## strontium gallium phosphide SrGa$_2$P$_2$ [P6$_3$/mmc, No. 194]
DFT (r2SCAN) results
bulk modulus: 67 GPa

## As$_9$P$_2$Rb$_3$ [Pbcn, No. 60]
r²SCAN+rVV10 results
calculated band gap: 1.67 eV

## Li2UP2 [P-3m1]
hybrid DFT (HSE06) results
calculated band gap: 0.59 eV

## Cu2HgZn2 [I4/mmm]
r²SCAN+rVV10 results
net moment: 0.00 μB per atom

## zinc gallium selenide ZnGa$_4$Se$_5$ [P$\bar{3}$m1, No. 164], gap: HSE06, wavelength: 589, thickness: 500
r²SCAN with spin-orbit coupling, by independent particles and with the shift to HSE06's gap, at long wavelengths results
long-wave refractive index by independent particles with spin-orbit coupling: 2.59
long-wave birefringence by independent particles with spin-orbit coupling: 0.071

## tin sulfide Sn$_3$S$_4$ [Pm$\bar{3}$m, No. 221], (310) surface plane
r²SCAN+rVV10 results
surface energy: 0.26 J/m²

## AsNdSe [Imm2, No. 44]
hybrid DFT (HSE06) results
remark: 4f levels left out
calculated least direct gap: 0.43 eV

## strontium tantalum oxide SrTa$_4$O$_8$ [Pmm2, No. 25]
DFT (r2SCAN) results
net moment: 0.00 μB per atom

## Be2AlVO6 [P-1], temperature: 300, grain: 20
Boltzmann equation in the hybrid HSE06 results
mean lattice thermal conductivity at 300 K by the Boltzmann equation in HSE06: 14.09 W/(m K)
lattice thermal conductivity in its worst direction at 300 K by the Boltzmann equation in HSE06: 10.90 W/(m K)
ratio of the best direction's lattice thermal conductivity to the worst's at 300 K by the Boltzmann equation in HSE06: 1.60
mean width of the phonons, as a share of their frequency, at 300 K by the Boltzmann equation in HSE06: 1.27 %
share of the lattice thermal conductivity that is tunnelling between modes at 300 K by the Boltzmann equation in HSE06: 4.69 %
mean lattice thermal conductivity in HSE06 at 300 K in grains of 20 nm: 5.3 W/(m K)

## F$_5$Fe$_3$O [Cmmm, No. 65], temperature: 300, grain: 50
r²SCAN+U results
remark: without scattering by spins
lattice thermal conductivity in its best direction at 300 K by the Boltzmann equation in r2SCAN+U: 6.63 W/(m K)
mean lattice thermal conductivity with one isotope of each element at 300 K by the Boltzmann equation in r2SCAN+U: 6.31 W/(m K)
lattice thermal conductivity along a at 300 K by the Boltzmann equation in r2SCAN+U: 6.63 W/(m K)
lattice thermal conductivity along b at 300 K by the Boltzmann equation in r2SCAN+U: 5.79 W/(m K)
lattice thermal conductivity along c at 300 K by the Boltzmann equation in r2SCAN+U: 6.47 W/(m K)

## lutetium telluride LuTe$_2$ [P$\bar{3}$m1, No. 164]
G0W0@r²SCAN results
inelastic mean free path of electrons at 5 eV by G0W0: 1.1 nm
lifetime of holes at 2 eV by G0W0: 0.9 fs
inelastic mean free path of holes at 2 eV by G0W0: 0.4 nm

## Li2PdAg2 [R-3m]
DFT (r2SCAN) results
resistivity at 300 K: 3.6 μΩ cm